* TiTaMo2 (C2/m): LDA+SOC electronic DOS in a window of about ±0.4 eV centered on the Fermi energy 1.044 states/eV per atom
* ZrTi (P-6m2), 1 + 1 superlattice: PBEsol electronic DOS in a window of about ±0.4 eV centered on the Fermi energy 1.223 states/eV per atom